{"compound": "RuPSe", "space_group": "P21/c", "system": "at 300 K", "method": "r2SCAN meta-GGA", "cubic-to-harmonic force ratio in percent at classical thermal displacements": 11, "100 × τ_4ph⁻¹/τ_total⁻¹ for heat-carrying modes": 2, "percentage contribution of tunneling to thermal conductivity": 0.00}
{"compound": "orthorhombic FrZnI3", "space_group": "Cmc21, No. 36", "system": "300 K", "method": "r²SCAN+rVV10", "cubic-to-harmonic force ratio in percent at classical thermal displacements": 27, "100 × τ_4ph⁻¹/τ_total⁻¹ for heat-carrying modes": 25, "percentage contribution of tunneling to thermal conductivity": 29}
{"compound": "tetragonal AgCuIn2S4", "space_group": "I-4, No. 82", "system": "300 K", "method": "r2SCAN meta-GGA", "cubic-to-harmonic force ratio in percent at classical thermal displacements": 23, "100 × τ_4ph⁻¹/τ_total⁻¹ for heat-carrying modes": 31, "percentage contribution of tunneling to thermal conductivity": 4}
{"compound": "triclinic La2FeGeO6", "space_group": "P-1, No. 2", "system": "300 K", "method": "r²SCAN+U", "cubic-to-harmonic force ratio in percent at classical thermal displacements": 14, "100 × τ_4ph⁻¹/τ_total⁻¹ for heat-carrying modes": 13, "percentage contribution of tunneling to thermal conductivity": 17}
{"compound": "monoclinic SrBiO3", "system": "300 K", "method": "r2SCAN meta-GGA", "cubic-to-harmonic force ratio in percent at classical thermal displacements": 19, "100 × τ_4ph⁻¹/τ_total⁻¹ for heat-carrying modes": 17, "percentage contribution of tunneling to thermal conductivity": 29}
{"compound": "ZnGaAlTe4", "space_group": "I-4", "system": "at 300 K", "method": "r²SCAN+rVV10", "cubic-to-harmonic force ratio in percent at classical thermal displacements": 18, "100 × τ_4ph⁻¹/τ_total⁻¹ for heat-carrying modes": 8, "percentage contribution of tunneling to thermal conductivity": 1}
{"compound": "BaMg2Sb2", "space_group": "I4/mmm", "system": "at 300 K", "method": "r²SCAN+rVV10", "cubic-to-harmonic force ratio in percent at classical thermal displacements": 20, "100 × τ_4ph⁻¹/τ_total⁻¹ for heat-carrying modes": 16, "percentage contribution of tunneling to thermal conductivity": 3}
{"compound": "Ba2MgMoO6", "space_group": "Fm-3m", "system": "at 300 K", "method": "r2SCAN meta-GGA", "cubic-to-harmonic force ratio in percent at classical thermal displacements": 15, "100 × τ_4ph⁻¹/τ_total⁻¹ for heat-carrying modes": 6, "percentage contribution of tunneling to thermal conductivity": 4}
{"compound": "hexagonal Ba2CrNbO6", "space_group": "P63/mmc, No. 194", "system": "300 K", "method": "r²SCAN+U", "cubic-to-harmonic force ratio in percent at classical thermal displacements": 14, "100 × τ_4ph⁻¹/τ_total⁻¹ for heat-carrying modes": 4, "percentage contribution of tunneling to thermal conductivity": 10}
{"compound": "tetragonal AgCuIn2Te4", "space_group": "I-4, No. 82", "system": "300 K", "method": "r²SCAN+rVV10", "cubic-to-harmonic force ratio in percent at classical thermal displacements": 23, "100 × τ_4ph⁻¹/τ_total⁻¹ for heat-carrying modes": 23, "percentage contribution of tunneling to thermal conductivity": 3}
{"compound": "L12 NbRh3", "system": "600 K", "method": "r2SCAN meta-GGA", "cubic-to-harmonic force ratio in percent at classical thermal displacements": 19, "100 × τ_4ph⁻¹/τ_total⁻¹ for heat-carrying modes": 36, "percentage contribution of tunneling to thermal conductivity": 1}
{"compound": "rhombohedral CdIn4As4Se", "space_group": "R3m, No. 160", "system": "300 K", "method": "r²SCAN+rVV10", "cubic-to-harmonic force ratio in percent at classical thermal displacements": 19, "100 × τ_4ph⁻¹/τ_total⁻¹ for heat-carrying modes": 24, "percentage contribution of tunneling to thermal conductivity": 1}
{"compound": "hexagonal BaGa(BO3)F2", "space_group": "P63/m, No. 176", "system": "300 K", "method": "r2SCAN meta-GGA", "cubic-to-harmonic force ratio in percent at classical thermal displacements": 16, "100 × τ_4ph⁻¹/τ_total⁻¹ for heat-carrying modes": 11, "percentage contribution of tunneling to thermal conductivity": 10}
{"compound": "tetragonal Cr2MoO6", "space_group": "P42/mnm, No. 136", "system": "300 K", "method": "r²SCAN+U", "cubic-to-harmonic force ratio in percent at classical thermal displacements": 14, "100 × τ_4ph⁻¹/τ_total⁻¹ for heat-carrying modes": 3, "percentage contribution of tunneling to thermal conductivity": 2}
{"compound": "Sr2SnO2Se2", "space_group": "C2/m", "system": "at 600 K", "method": "r2SCAN meta-GGA", "cubic-to-harmonic force ratio in percent at classical thermal displacements": 26, "100 × τ_4ph⁻¹/τ_total⁻¹ for heat-carrying modes": 19, "percentage contribution of tunneling to thermal conductivity": 11}
{"compound": "tetragonal YNbO4 (yttrium orthoniobate)", "space_group": "I41/amd, No. 141", "system": "300 K", "method": "r2SCAN meta-GGA", "cubic-to-harmonic force ratio in percent at classical thermal displacements": 14, "100 × τ_4ph⁻¹/τ_total⁻¹ for heat-carrying modes": 12, "percentage contribution of tunneling to thermal conductivity": 16}